Compound  Symmetry  Case  Functional  Result
Pd$_{4}$S  P$\bar{4}$2$_{1}$c, No. 114  neutral S vacancy, S-rich  r²SCAN  ΔE$_{f}$ 2.6 eV
(001) NaBa$_{3}$Hf$_{3}$O$_{8}$F$_{3}$ surface  P4/nmm, No. 129  -  r2SCAN+rVV10  specific surface energy 0.5 J/m^2